Simulation summary

Formula  Space group  Theory  Bulk modulus [GPa]
orthorhombic MgScInSi  Pmmm  HSE12s  70
orthorhombic Ca2PdO4  Cmmm  SevenNet-l3i5 (machine-learned potential)  94
monoclinic LaAsS2  Cm  PET-MAD-S 1.6+D3(BJ) (machine-learned potential)  30
tetragonal Mg2Sc2Ag3Zn  P-4m2  PET-OMat-S (machine-learned potential)  71
orthorhombic PbGe5  Imm2  PBEsol  56
rhombohedral Sc2Pd3Pt  R-3m  PBEsol  166
monoclinic Hg6S5Se  C2/m  SevenNet-l3i5 (machine-learned potential)  70
TiSiO4  F-43m  MACE-MPA-0 (machine-learned potential)  105
tetragonal MgHfPd2  P4/mmm  PBEsol  105
tetragonal K2SCl4Br2  I4/m  PET-OMAD-S (machine-learned potential)  13
tetragonal Ba2Mg2P2O  I4/mmm  HSE06  45
ScZr3C  Pm-3m  HSE06  125
Cd6TeS4Se  Cm  Stillinger-Weber (force field)  56
rhombohedral Cd3Mg2S3Se2  R3m  PBEsol  56
orthorhombic RbLiF2  Cmcm  PBEsol  38
tetragonal TaIrRhZn  I-4m2  PBEsol  260
half-Heusler ZrNiGe  -  PET-OMat-S (machine-learned potential)  139
monoclinic Cd5S3Te2  C2  Stillinger-Weber (force field)  52
rhombohedral CaS2O6  R3  SevenNet-0+D3(BJ) (machine-learned potential)  15
cubic TaMn4Ru  F-43m  PBEsol  301
orthorhombic Ti3NbC3N  Amm2  PBEsol  288
trigonal Hg4S3Te  P3m1  PET-OMAD-S (machine-learned potential)  51
rhombohedral Rb4NaH5  R-3m  PET-MAD-S 1.6+D3(BJ) (machine-learned potential)  14
trigonal YZrSnC  P-3m1  PBEsol  107